Calculated properties

DFT-r2SCAN run on TiMo (C2/m) finished: Ti-site bond length averaged over the 14 nearest neighbours = 2.934 Å